We ran rev-vdW-DF2 on Pt4CuAgGa2 (No. 65) and found that its cell volume per atom is 14.8 A^3/atom.

We ran PET-OMAD-S (machine-learned potential) on ZrSi2Ge3 (P3m1) and found that its E_form is 0.17 eV per atom.

We ran PBEsol on MgZn6O7 (No. 160) and found that its theoretical E_g is 0.80 eV.

When ordered Ba0.5Sr0.5Cu (No. 123) is calculated with PBEsol+D3(BJ) (remark: doubtful: it includes the strain energy of another functional's geometry), the E_form is 0.17 eV per atom.